Formula, Space group, System, Functional, Remark, Result
wurtzite aluminum nitride, P63mc, "Hf substitutional on Al (Hf_Al), +1 charge state, 1 × 10²⁰ defects per cm³, excluding scattering by free carriers, isotropic average", PBEsol (partly with r²SCAN force constants) + T-matrix and Boltzmann transport, the same calculation in r2SCAN missed its lab check on dopants that give free carriers; the defect's scattering is probably a little low, lattice thermal conductivity at 200 K 131 W/(m K); lattice thermal conductivity at 400 K 86.7 W/(m K); lattice thermal conductivity at 600 K 64.2 W/(m K)
a-SiO2 (4.1 OH/nm²), -, "bis(cyclopentadienyl)ruthenium adsorbed on a full inhibitor layer of acetic acid (bound by AcOH + OH* → C2H3O2* + H2O; 3.4 per nm²), less one molecule per cell,, 1.45 nm² supercell, gas pressure 10 Pa", transition-state theory on HSE06-D3(BJ)//r²SCAN+rVV10, not checked against measurements; one patch of a glass that a learned potential made; the slab has a lower form; with estimated vibrations, "log10 of the equilibrium fractional coverage by the intact molecule, ignoring reactions (250 °C) -6.6"